{"formula": "amorphous SiO2 surface with an OH density of 4.1 nm⁻²", "case": "reaction O-[C4H12NSi]* + MoO2Br2 → O-MoOBr2(O[C4H12NSi])* at a full inhibitor layer of bis(dimethylamino)dimethylsilane (bound by SiMe2(NMe2)2 + H* → SiC4H12N* + C2H7N; 2.1 per nm²), less one molecule per cell,, cell footprint 1.45 nm²", "xc": "r²SCAN+rVV10", "remark": "an unconfirmed saddle; one patch of a glass that a learned potential made; the reference layer relaxed to a lower form; the slab has a lower form", "shorter forming-or-breaking Si-O distance at the TS [Å]": 1.87, "larger reactive Si-O separation at the transition state [Å]": 1.94, "length of the reacting Mo–O bond in the transition-state structure [Å]": 2.20}